r²SCAN predicts that Bi substituting for Fe (next to 8 Fe) in Fe11Si5 [Pm-3m] (1 in 22) has a N(E) within ~0.4 eV of EF of 0.607 states/eV per atom, a spin polarisation in the vicinity of the Fermi level of 21.20 %, a net μ_spin per cell of 22.36 Bohr magnetons and a highest spin moment of any atom of 2.962 Bohr magnetons.

r²SCAN gives Li substituting for Zn in YHfZn2 [P4/mmm] (1 in 16) a substitution energy of 0.98 eV.

HSEsol predicts that the (101̄0) surface of MgSc₂SnO₆ [P3̄m1, No. 164] (11.6 Å film) has an IP of 6.12 eV.

MS-PBEl gives Ta₄FeP [P4/mcc, No. 124] a N(E) within ~0.4 eV of EF of 0.784 states/eV per atom.

PBEsol gives a phosphorus substitutional on tellurium (site 1 of 2) in Y₈GeAs₃Te₄ [R3̄m, No. 166] (1 in 8) a N(E) within ~0.4 eV of EF of 0.289 states/eV per atom.

HSE06 gives the neutral nitrogen vacancy (next to 3 Ta and 3 W) in Ta₂WN₃ [P6̄m2, No. 187] (24-atom cell, from the pure elements) (remark: doubtful: it includes the strain energy of another functional's geometry) a formation energy of 1.68 eV.

PBEsol predicts that a neutral Co vacancy in B2 CoFe [Pm-3m] (32-atom cell, Fe-rich) has a formation energy of 1.57 eV.

r²SCAN+SOC gives the (111) surface of L12 TaRh₃ (11.1 Å film) a work function φ of 4.96 eV.